Calculated properties

According to MACE-MPA-0 (machine-learned potential), a nanosheet of TaSSe (remark: doubtful: it includes the strain energy of another functional's geometry) has a formation enthalpy of -0.95 eV atom⁻¹.
According to DFT (PBE), PbP (P3̄m1, trigonal) has a formation enthalpy of 0.05 eV atom⁻¹.